Computed values

compound	symmetry	case	theory	remark	result
orthorhombic Ba<sub>2</sub>O<sub>9</sub>SrTi<sub>3</sub>	Cmmm	under biaxial strain of +3% in the (001) plane	GGA-PBEsol	-	longest distance from O to its first shell of neighbours 2.061 Å; strain normal to the (001) plane -1.828 %
orthorhombic CuS<sub>2</sub>Sb	Pnma	+5.4% [100]/[001] shear strain	PET-MAD-S 1.6 (machine-learned potential)	-	energy relative to the unstrained cell 4.009 meV/atom; shear stress 1.155 GPa
monoclinic As<sub>2</sub>In<sub>3</sub>Sb	Cm	ordered, space group Cm, 44% unlike pairs	r²SCAN	doubtful: it includes the strain energy of another functional's geometry	energy relative to the Cm order with 50% unlike pairs 4.507 meV/atom
monoclinic Ge<sub>4</sub>NiPdPt<sub>2</sub>	Pm	-	vdW-DF-cx	-	formation energy -0.4 eV per atom